DFT-HSE06 gives a (110) slab of Gd-Ag-Zn compound Gd2AgZn in P4/mmm (slab thickness = 7.6 Å) a net magnetization of 3.9 Bohr magnetons per atom.
r²SCAN+rVV10 predicts that a (010) slab of lithium iron aluminum oxide (LiFeAl2O6) in C2/m (slab thickness = 12.6 Å) (remark: not the ground state) has an E_vac − E_CBM of 5.4 eV.
DFT-PBEsol gives a Si dopant on a Ga site (SiGa) (site 2 of 3) in Ga3AlBAs5 in Cm (1 out of 15) a ΔE_sub of 1.1 eV.
DFT-r2SCAN gives a Sb dopant on a Zr site (SbZr) in lead zirconium titanium oxide (Pb2ZrTiO6) in Cm (1 out of 4) a ΔE_sub of 7.8 eV.
DFT (LDA) predicts that neptunium telluride (NpTe) in Fm-3m has an atomic volume of 28 Å³/atom.
CAM-B3LYP predicts that a neutral F monovacancy (VF) (site 2 of 3) in manganese zinc fluoride (Mn3ZnF8) in C222 (simulation box of 36 atoms) (remark: not the ground state) has a calculated E_gap (HOMO-LUMO) of 4.098 eV, a M_tot per cell of 44 μB and a max. atomic spin moment m_s of 4.490 μB.
r²SCAN+D3(BJ) predicts that HfTiSSe3 in C2/m (remark: doubtful: the gap is so narrow that the bands may be crossed or inverted) has a calculated bandgap of 0.1 eV.
HISS predicts that a (10-10) slab of Hf-Au-Al compound HfAu2Al in P6_3/mmc (slab thickness = 7.6 Å) has a calculated bandgap of 0.0 eV.
r²SCAN+rVV10 predicts that a neutral Ge vacancy (site 2 of 4) in Co3NiGe8 in C2 (36-atom cell, from the pure elements) has a formation energy E_f of 1.6 eV.
DFT-HSE06 gives a (100) slab of copper indium aluminum telluride (Cu2InAlTe4) in I-4 (slab thickness = 15.2 Å) a mean nearest-neighbour (NN) spacing of 2.624 angstrom, a separation of the film's two opposite outermost atomic planes of 15.17 angstrom and a minimum distance between any two atoms of 2.529 angstrom.
rMS-RPBEl gives scandium hafnium platinum silicide (ScHfPt4Si2) in Amm2 (remark: doubtful: it includes the strain energy of another functional's geometry) a ΔH_f of -1.1 eV per atom.
DFT-r2SCAN gives an Ir dopant on a W site (IrW) in barium tungsten oxide (Ba3W2O9) in R-3c (1 out of 4) a M_tot per cell of 3 μB.
DFT-HSE06 gives a (001) slab of scandium nickel phosphide (ScNiP) in Pnma (slab thickness = 10.5 Å) (remark: doubtful: it includes the strain energy of another functional's geometry) a surface energy per unit area of 2.2 J m-2.
DFT-HSE06 predicts that a (110) slab of Mg-Ga-Sn compound Mg4GaSn5 in P4/mmm (slab thickness = 9.4 Å) has a calculated bandgap of 0.0 eV.
PET-OMat-S (machine-learned potential) predicts that the Fe-Co-Ni compound Fe3Co3Ni in I4mm has an atomic volume of 11 Å³/atom.
HSE12 predicts that a (100) slab of MoSi2-type OsAl2 (slab thickness = 9.5 Å) has a calculated bandgap of 0.0 eV.
DFT-PBEsol predicts that Cs substituting for Ba (next to 12 Ba) in Ba3Sr in P-6m2 (1 in 27) has a ΔE_sub of 0.6 eV.
DFT-HSE06 predicts that a (110) film of Ti-Ta-Mo-Ir compound TiTaMoIr (ca. 9 Å thick) has a work function of 4.7 eV.
r²SCAN+rVV10 gives a (100) slab of indium aluminum arsenide (InAl2As3) in Pmn2_1 (slab thickness = 12.3 Å) a calculated minimum vertical band gap of 1.635 eV.
MACE-MPA-0 (machine-learned potential) predicts that Hf2Zr2SO5 in P1 has a Debye temperature (elastic) of 358.8 K.
DFT-HSE06 gives an Y dopant on a Sc site (YSc) (next to 12 Ga) in Sc-Cu-Ga compound Sc3Cu2Ga9 in Immm (Y doping level: 11.1%) an electronic density of states near the Fermi level (within about 0.4 eV) of 0.290 states/eV per atom.
DD-RSH-CAM gives a Fe dopant on an Al site (FeAl) in ordered Sc0.5Al0.5N in Pmc2_1 (1 out of 8) a calculated widest band gap in the vicinity of the Fermi level of 3.028 eV, a calculated E_gap (HOMO-LUMO) of 3.028 eV, a M_tot per cell of 5 μB and a max. atomic spin moment m_s of 4.146 μB.
mBEEF gives a Mg dopant on a Nb site (MgNb) in layered LiNbO2 (1 out of 8) (remark: doubtful: it includes the strain energy of another functional's geometry) a ΔE_sub of 1.7 eV.
DFT-r2SCAN gives a P dopant on a Ge site (PGe) (next to 2 Ge and 2 Si) in Sn3Ge4Si5 in Pm (1 out of 8) a ΔE_sub of 0.5 eV.